| Formula | Symmetry | Case | Theory | Remark | Result |
|---|---|---|---|---|---|
| tantalum trialuminide | I4/mmm, no. 139 | D0₂₂, shear on (001) in the [010] direction under P = 8 GPa, remaining stresses relaxed, stress and strain relative to the hydrostatic reference | DFT (r2SCAN) | past the first instability in r2SCAN | bond distance r_Ta–Al (bond with the largest elongation, shear strain 24.5%) 3.336 angstrom; bond distance r_Ta–Al (bond with the largest elongation, shear strain 28%) 3.430 angstrom; bond distance r_Ta–Al (bond with the largest elongation, shear strain 31.5%) 3.533 angstrom |
| Sn adatom on Rh(111) | - | unreacted with the surface | r²SCAN+rVV10 | this method missed its lab check; the slab's magnetism may be an artefact | energy gain on adsorption of an isolated atom, E(slab) + E(free atom) − E(adatom/slab) 4.93 eV |
| alpha-alumina | R-3c, no. 167 | vanadium atom occupying an Al lattice site, charge 0, spin 1, about C3 symmetry, nucleus: Al with 6 O at 1.85 to 1.97 Å, 3.52 Å from the atom with the most spin, mean of 6 alike | PBEsol on HSE06 geometries | - | ²⁷Al quadrupolar coupling constant 2.14 MHz; net spin within the atom's Voronoi cell 0.002 electrons |
| ferroelectric orthorhombic hafnium oxide | - | complex formed by a Si atom occupying a Hf lattice site and a Si atom occupying a Hf lattice site, charge -2, C1 symmetry, local vibrational mode: the highest of 7 | RPBE at r²SCAN's lattice | its lab check passed, but had no case like this | harmonic wavenumber ν̃ 943 cm⁻¹ |
| the reaction N2H4* → NH2NH* + H* on Mo(110) precovered with 1.1 PhMe per nm² | - | 1.75 nm² cell | rev-vdW-DF2 | - | length of the breaking N-H bond in the transition state 1.30 angstrom; ν‡ (magnitude of the imaginary frequency, fixed slab) 1206 cm⁻¹; net Bader charge of the adsorbate at the transition state -0.34 e; E_ZPE(TS) − E_ZPE(IS) -0.17 eV |
| a 4-layer stack of WS2 in AbA BcB AbA BcB stacking | - | sites lettered from the bottom, anions in capitals | rev-vdW-DF2 | not checked against measurements; this method probably binds layers somewhat too strongly | layer-layer binding energy per vdW interface 22.50 meV Å⁻² |
| Si nitride Si-N bond cleavage by H2PO4⁻ (Si(NH2)(OH)2-NHSiH3 cluster, aqueous phase) | - | microsolvated by 3 extra waters, 1 mol/L etchant, associative route | ωB97M-V/SMD//B3LYP-D4 | this method missed its lab check | electronic energy of the product complex relative to the isolated reactants -87.3 kJ mol⁻¹ |
| rutile MgF2 | P42/mnm | Br on F's site | DD-RSH-CAM | a charge may not be stable | free-to-bound emission linewidth at 300 K (electron capture in charge state +1) 0.79 eV |
| SiH2Cl2(ads) → SiHCl2(ads) + H(ads) on NiSi2(111) (Si termination, Cl precoverage 8.7 nm⁻²) | - | supercell area of 1.15 nm² | rev-vdW-DF2 | not checked against measurements; the surface itself rearranges; an adsorbed state may be short-lived | reaction energy relative to isolated adsorbed species, without coadsorbate interactions 0.94 eV |
| magnesium oxide | Fm-3m, no. 225 | complex formed by a H interstitial and a Ti atom occupying a Mg lattice site, charge 0, spin 1/2, about Cs symmetry, nucleus: O with 5 Mg at 2.11 to 2.12 Å and 1 Ti at 2.18 Å, 2.18 Å from the atom with the most spin | r²SCAN on HSE06 geometries | in a test radical the isotropic part was over 25% off the all-electron value | ¹⁷O hyperfine coupling (Axx + Ayy + Azz)/3 -1.43 MHz; anisotropic ¹⁷O hyperfine coupling constant b (A∥ = a + 2b) -2.40 MHz |
| amorphous In-Zn oxide (In:Zn = 1:1) | - | O atom (bonded to 2 In and 2 Zn; 3.43 Å from the defect) at an O vacancy (charge +2; the missing O was bonded to 4 In; nearest metals In at 2.3 Å, In at 2.5 Å, In at 2.7 Å, In at 2.8 Å and Zn at 3.1 Å) | HSE06 on r²SCAN geometries | such values missed their lab check; a learned potential made the glass; includes a lasting rearrangement of the glass | C_Q (e²qQ/h) of ¹⁷O 4.49 MHz |
| Pd adatom at a close-packed Ir(100) step | - | - | r²SCAN+rVV10 | - | step-foot site energy referenced to the terrace -0.272 eV |
| polar orthorhombic (Pca21) HfO2 with N on 1.56% of the anion sites and F on 1.56% of the anion sites | - | stress-free, Hf32O62NF cell, uniform polarization reversal with oxygen crossing the cation planes, through Pbcm | HSE06 on r²SCAN+rVV10 geometries | not checked against measurements | activation barrier for ferroelectric switching 191.9 meV per formula unit |
| corundum-type gallium oxide | - | Ca atom occupying a Ga lattice site | hybrid DFT (HSE06) | - | d_min(Ca–O), q = +2 2.18 angstrom; calcium displacement from the lattice site in the +2 charge state 0.19 angstrom; d_min(Ca–O), q = +1 2.12 angstrom; calcium displacement from the lattice site in the +1 charge state 0.14 angstrom; d_min(Ca–O), q = -1 2.12 angstrom; calcium displacement from the lattice site in the -1 charge state 0.16 angstrom |
| polar o-ZrO2 co-doped on the cation sublattice with La (6.25%) and Ta (6.25%) | - | (001) film, -2% biaxial strain, Zr28La2Ta2O64 SQS cell, homogeneous polarization switching via Pbcm with O crossing the cation planes | DFT-PBEsol | not checked against measurements | activation barrier for ferroelectric switching 108.1 meV per formula unit; energy difference between the reversed and initial states at fixed dopant positions -0.4 meV per formula unit; ferroelectric polarization Ps along c, half of the total reversal 2P_s 66.9 μC/cm2 |
| α-cristobalite SiO2(101) with 4.9 single silanols per nm² | - | band of the torsion of OH bonded to Si (one mode per cell) at the reacting site before the step O-HfCl(OH)2* + H2O → O-Hf(OH)3* + HCl (earlier: HfCl4 binds at O-H and loses Cl as HCl, then H2O replaces the grafted group's Cl with OH, releasing HCl (twice)), 1.6 nm² cell | DFT-PBEsol | such values missed their lab check in r2SCAN+rVV10 | band position (harmonic approximation) 861 cm⁻¹ |